Crystal & Space group & Functional & Largest atomic moment [μB] & Magnetisation [T] & Lead of parallel spins over the best other order [meV per magnetic atom] \\
\hline
Y$_2$RuO$_6$ & C2/c, monoclinic & DFT (r2SCAN) & 0.85 & 0.00 & -12 \\